DFT results

| Formula | Symmetry | Case | Theory | Electronic DOS in a window of about ±0.2 eV centered on the Fermi energy [states/eV per atom] |
|---|---|---|---|---|
| (100) Ca₃Mg₂In₂ surface | Immm | 9.3-Å-thick slab | PBEsol | 0.700 |